DFT results

Mg(HSeO₃)₂·4H₂O in C2/c | r2SCAN+rVV10 | elastic constant C44 5.6 GPa | elastic constant C55 17.4 GPa | elastic constant C66 8.3 GPa | elastic constant C15 -3.3 GPa | elastic constant C25 4.5 GPa | elastic constant C35 -6.1 GPa
SnC5ONH4SCl in P-1, 119Sn Mössbauer spectrum | r2SCAN+rVV10 | δIS (Sn, rel. to CaSnO₃ or SnO₂) 3.43 mm/s | Mössbauer quadrupole splitting of tin 2.10 mm/s | principal component of the electric field gradient at the tin site -24.8 ×10²¹ V/m² | asymmetry parameter of the electric field gradient at Sn 0.36
Ir₂YCaGe₄ in Immm | r²SCAN | occupation n_4d per Y atom 1.9 | occupied Y 4d band centre relative to EF -2.49 eV | occupation n_5d per Ir atom 8.1 | occupied Ir 5d band centre relative to EF -2.92 eV | occupation n_4s per Ge atom 1.5 | occupied Ge 4s band centre relative to EF -8.75 eV
Nb2RhPd in P4/mmm | r²SCAN | hyperbolic bandwidth 0.00 eV | average interband ε₂ between 800 and 2500 nm 37
CrMoNb₆ in I4/mmm | r²SCAN | niobium 4d density of states at the Fermi energy per eV per niobium atom 0.82 | molybdenum 4d density of states at the Fermi energy per eV per molybdenum atom 0.59 | chromium 3d density of states at the Fermi energy per eV per chromium atom 1.23
TiHSeCl in R3m | r2SCAN+rVV10 | energy spacing of the two uppermost valence bands 0.54 eV
Tl2GaTiCl6 in P-1 | r2SCAN+U+rVV10 | occupation n_6s per Tl atom 2.0 | band center ε_6s − E_VBM of occupied Tl states -4.19 eV | occupation n_6p per Tl atom 0.7 | occupation n_4s per Ga atom 1.9 | band center ε_4s − E_VBM of occupied Ga states -3.11 eV | occupation n_4p per Ga atom 0.9
ScCu2Al in Fm-3m | r²SCAN | real part of the relative permittivity at 633 nm -5.9 | imaginary permittivity ε″ at 633 nm 16